Simulation summary

| Formula | Symmetry | Method | Remark | net magnetization [μ_B/atom] |
|---|---|---|---|---|
| SrRhSb | Pnma, No. 62 | r²SCAN+rVV10 | - | 0.0 |
| Zn24Ga23AsO24N24 | Cm | r2SCAN meta-GGA | - | 0.0 |
| γ-MoC | P-6m2 | r2SCAN meta-GGA | - | 0.0 |
| SrZr5O11 | P21/c | r2SCAN meta-GGA | - | 0.0 |
| CaMg8Cu4 | I4/mmm | r²SCAN+rVV10 | - | 0.0 |
| Ga8SbAs7 | F-43m, No. 216 | r2SCAN meta-GGA | - | 0.0 |
| Ag2InAlTe4 | I-4, No. 82 | r²SCAN+rVV10 | - | 0.0 |
| Ba3NiO4 | R-3c, No. 167 | r2SCAN meta-GGA | the magnetic order is undecided | 0.2 |